First-principles data

| formula | space group | system | functional | remark | result | experiment |
|---|---|---|---|---|---|---|
| ScTlS2 | P63/mmc, no. 194 | -2% equibiaxial strain in (10-10) | HSE | - | computed minimum vertical band gap 2.401 eV | - |
| Sn2SiGeO8 | Pmmm | - | MACE-MPA-0 (machine-learned potential) | - | polycrystalline transverse sound velocity 4.031 km/s; ΘD (elastic) 606.1 K | - |
| MgSiN2 | R3m, no. 160 | - | LAK | - | volume 10.9 Å3/atom | - |
| Li2FeCoO4 | P2/m | - | LDA | - | magnetic moment per atom 0.12 μB per atom | - |
| TaNbO4 | Pmmm | +2.4% uniaxial strain along [010] | r²SCAN | - | volume 12.0 Å3/atom | - |
| In2PAs | P-4m2, no. 115 | uniaxial [001] strain of -2% | GFN1-xTB (tight binding) | - | ΔE vs. the undeformed cell 1.195 meV per atom; tension-positive uniaxial stress -0.695 GPa | - |
| Na3In2Cl5 | C2/m, no. 12 | - | PET-OMat-S (machine-learned potential) | - | volume 27.3 Å3/atom | - |
| GeSc2Se2Te2 | I-4m2 | -0.8% biaxial strain in the (001) plane | GGA-PBE | - | ΔE vs. the undeformed cell 1.851 meV per atom; ⟨σ∥⟩ (tension positive) -1.213 GPa | - |
| MnS | Fm-3m | - | PET-OMat-S (machine-learned potential) | not the ground state | shear modulus (VRH average) 51.30 GPa; Young's modulus (Voigt–Reuss–Hill average) 120.3 GPa; stiffness matrix element C11 147.4 GPa; stiffness matrix element C12 17.99 GPa; stiffness matrix element C44 43.89 GPa; Poisson's ratio (Hill) 0.172 | C11 143 GPa (NaCl structure), C12 74 GPa (NaCl structure), C44 52 GPa (NaCl structure) |
| LiGaO2 | R-3m | on the lattice of LiInO2 | MACE-MPA-0 (machine-learned potential) | without LO-TO splitting | highest-frequency Γ mode without LO–TO splitting 455 cm-1 | - |
| Mg3ZnO4 | R-3m, no. 166 | - | GGA-PBEsol | - | static dielectric constant κ 12.8 | - |
| Pb3ZrTi2O9 | P4mm, no. 99 | +0.75% equibiaxial strain in (001) | PBE+U | - | computed minimum vertical band gap 2.927 eV | - |
| Ge2Sc2Te5 | P-3m1, no. 164 | ordered P-3m1 structure with 0% unlike-atom pairs | PET-OMat-S (machine-learned potential) | doubtful: it includes the strain energy of another functional's geometry | enthalpy of formation -0.60 eV atom⁻¹ | - |
| TiNiGe2 | Pmn21, no. 31 | uniaxial [100] strain of -2.25% | SevenNet-0 (machine-learned potential) | doubtful: it relaxed to a cell whose proportions differ from the given one's by over 8% | ΔE vs. the undeformed cell 2.007 meV per atom; tension-positive uniaxial stress -1.902 GPa | - |
| Fe3MnPt3Ni5 | Pmmm, no. 47 | - | LDA | doubtful: it includes the strain energy of another functional's geometry | enthalpy of formation -0.07 eV atom⁻¹ | - |
| Mo4Se5Te3 | Cm, no. 8 | - | optB88-vdW | - | conduction-band effective mass 0.91 m_0 | - |